Calculated properties

* CsBe4Sb3 in P4/mmm: DFT (LDA) formation energy from the elements 0.03 eV atom⁻¹